Formula  System  Theory  Shortest bond length from Zn to water [Å]  Longest bond length from Zn to water [Å]
[Zn(H2O)6]2+ in water  octahedral, singlet  B3LYP-D4/C-PCM with no outer waters  2.120  2.128